Nickel impurity atoms dissolved in zirconium monocarbide (ZrC) (Fm-3m, no. 225) (element-rich limits at μi = μi(pure element) or where a vacancy formation energy reaches zero, other compounds neglected) was studied in optB86b-vdW on r2SCAN geometries (remark: the same calculation in r2SCAN missed its lab check), where its equilibrium activation energy of diffusion by C vacancies, from its most stable site (Zr-rich) equals 2.57 eV and its equilibrium activation energy of diffusion by C vacancies, from its most stable site (C-rich) equals 3.76 eV.
In_Cd-doped wurtzite CdSe (P63mc, 1.39% of Cd sites, 2.4×10²⁰ cm⁻³) (ordered doping with neutral centers, lattice parameters constrained to undoped r2SCAN+rVV10 values, excluding spin-orbit coupling) was studied in TASK on r2SCAN geometries (remark: not checked against measurements), where its number of free electrons per dopant equals 1.
Within r2SCAN ΔSCF on r2SCAN+rVV10 geometries, a Cl atom (in Cl3Ta; bonded to Ta; accepting an H bond from O; one of 3 alike) of the adsorbed product of the step O-H* + O-TaCl4* → (O)2TaCl3* + HCl (earlier: TaCl5 binds at O-H and loses Cl as HCl) on a-Ta2O5 (4.7 OH/nm²) (adsorbed at an areal density of 0.79/nm²) (remark: not checked against measurements; one small patch, and a learned potential made the glass; the surface is metastable, as it has a lower form; the product may have lower forms) is found to have a core-level Cl 2p3/2 binding-energy shift (relative to Cl bonded to Ta in gaseous TaCl5, a mean over 5 such atoms) of -3.39 eV, an initial-state part of the Cl 2p3/2 shift (relative to Cl bonded to Ta in gaseous TaCl5, a mean over 5 such atoms) of -2.42 eV and a final-state (screening) part of the Cl 2p3/2 shift (relative to Cl bonded to Ta in gaseous TaCl5, a mean over 5 such atoms) of -0.97 eV.
the oxygen vacancy (V_O) close to the interface of SnO(001) with amorphous Al2O3 (site with bonds to 3 Al in the amorphous Al2O3 layer, 1.5 Å from interface 2, EF at the top of the SnO valence band, with respect to O2 molecules) was studied in HISS (remark: one site in one model; not checked against measurements), where its formation energy (charge +1) equals 7.07 eV and its formation energy (charge 0) equals 6.79 eV.
Within r2SCAN on r2SCAN+rVV10 geometries, the reaction La-O + H2 → La-H + H-O of one molecule with one La-O bond in amorphous La2O3 (at one 2.44 Å bond picked for a low transition state, with the attacked La bonded to 6 O, and the leaving O to 4 La at angles of 90°, 119° and 137° to the bond) (remark: the same calculation in r2SCAN+rVV10 missed its lab check on reaction energies; a learned potential made the glass; other bonds change too; the search is unsure in glasses with a metal; the attacked bond doesn't fully break) is found to have a reaction energy (from the free gas and the empty glass, negative if favourable) of -0.10 eV.
niobium at the [1-10] tilt Σ11 (113) symmetric coincidence-site-lattice grain boundary in FCC Cu (solute concentration at the boundary of 1 atom/0.85 nm²) was studied in DFT (PBEsol) (remark: only its sign in r2SCAN was checked against measurements), where its Rice-Wang change in the work of separation per solute atom (negative if embrittling) (solute left where the cleavage finds it) equals 1.02 eV.
Within r2SCAN-D4/SMD//B3LYP-D4, the aqueous cleavage of the Si-O bond of SiF3-OSi(OH)F2 (a cluster model of SiO2) by HF2⁻ (3 further explicit waters, etchant at 1 mol/L, associative path) (remark: this method missed its lab check) is found to have a Gibbs energy of the first intermediate relative to the separated reactants (adduct, 25 °C) of -52.7 kJ/mol.
A random atom in a-In-Ga-O (cation ratio In:Ga = 1:2) (no defects) was studied in LAK ΔSCF on r2SCAN geometries (remark: not checked against measurements; a learned potential made the glass), where its core-level In 3d binding-energy shift (relative to its element's mean in the defect-free film, mean over 16 sites) equals 0.04 eV, its core-level In 3d binding-energy shift (relative to its element's mean in the defect-free film, lowest of 16 sites) equals -0.41 eV, its core-level In 3d binding-energy shift (relative to its element's mean in the defect-free film, highest of 16 sites) equals 0.51 eV, its scatter (1σ) of the core-level In 3d binding-energy shift (over 16 sites) equals 0.27 eV, its core-level In 3d binding-energy shift (relative to its element's mean in the defect-free film, mean over the 6 sites where it's bonded to 5 O) equals 0.15 eV and its core-level In 3d binding-energy shift (relative to its element's mean in the defect-free film, mean over the 9 sites where it's bonded to 6 O) equals -0.01 eV.